Calculated properties

DFT-r2SCAN gives Na$_{5}$SnTe (P6$_{3}$/mmc) a density of 2.69 g/cc, a ΔE vs. competing phases of 58 meV/atom, a cohesive energy per atom of 2.11 eV/atom and a N(E$_{F}$) of 0.35 per eV per atom.